Calculated properties

r2SCAN+rVV10 predicts that the neutral tellurium vacancy (VTe) in NaSbTe2 in R-3m, #166 (Te-rich conditions) has an E_f of 2.04 eV.
DD-r2SCANH with spin-orbit coupling predicts that zinc-blende GaP in F-43m has a calculated bandgap of 2.32 eV. When it is measured, the band gap is 2.24 eV (p-type).
DFT-HSE06 gives Cr2SnTeO8 in Cmmm a magnetization M of 0.00 μ_B/atom.
G0W0 from r2SCAN (with r2SCAN's spin-orbit coupling added) predicts that Rb3TlAu6Se5 in P31m has a calculated Eg^dir (G0W0+SOC) of 3.33 eV and a calculated G₀W₀+SOC gap difference Eg(direct) − Eg(fundamental) of 0.08 eV.